| compound | space group | case | functional | remark | result | measured |
|---|---|---|---|---|---|---|
| Mg3Sb2 | P-3m1 | - | r²SCAN | - | density 4.02 g/cm³; energy above competing phases 21 meV/atom; cohesive energy 2.54 eV/atom | density 3.99 g/cm³ |
| Mo2SeS3(01-13) slab | P3m1, No. 156 | - | r2SCAN+rVV10 | may be polar | surface energy 1.23 J/m² | - |
| Sr7Hf(BO3)6 | R-3, No. 148 | nonmagnetic calculation | r²SCAN | - | shear modulus 39.1 GPa; Young's modulus 89.9 GPa | - |
| Tutton salt Rb2Zn(SO4)2·6H2O | - | - | r2SCAN+U+rVV10 | - | bulk modulus 30 GPa | - |
| Zn2SnS4 | I-42m, No. 121 | - | r²SCAN | - | bulk modulus 42 GPa | - |
| tin monotelluride | Pnma, No. 62 | - | G0W0 from HSE06 with spin-orbit coupling | - | inversion energy by G0W0 (negative if inverted) 1.08 eV; margin of the class by G0W0 1.08 eV | - |
| Ba3Sc2F12 | P4/mbm, No. 127 | - | r²SCAN | - | energy of formation -4.28 eV per atom | - |
| ScIn3S6 | R3, No. 146 | - | r2SCANh | - | computed least direct gap 2.62 eV; computed band gap with spin-orbit coupling 2.48 eV; density 4.41 g/cm³; energy above competing phases 40 meV/atom | - |
| La2Ni4AlSi3 | P-4m2, No. 115 | - | the RPA on the bulk modulus (on r2SCAN's orbitals) | - | bulk modulus by the RPA 126 GPa | - |
| Y2TeSe2 | Immm, No. 71 | - | r2SCAN+rVV10 | - | energy of formation -2.01 eV per atom | - |
| CaCdGe | P-62m, No. 189 | - | the RPA on formation and cohesion (on r2SCAN's orbitals) | - | cohesive energy by the RPA 2.64 eV per atom; formation energy by the RPA -0.498 eV per atom | - |
| schafarzikite-type NiSb2O4 | - | - | PBEsol+DMFT at 600 K | - | magnetic ions' share of the states at the poorer edge of that gap 0.00 % | - |